B4C (boron carbide) (Cm, #8), (1 1 -1) face / DFT (r2SCAN) (remark: may be polar) / γ_surf 3.52 J/m²